Computed values

* Y3AlO6 (Cm): PBE volume per atom 14.9 Å³/atom
* MgGe2ZrO5 (P3m1), +1.5% (0001) biaxial strain: r²SCAN calculated electronic band gap 1.35 eV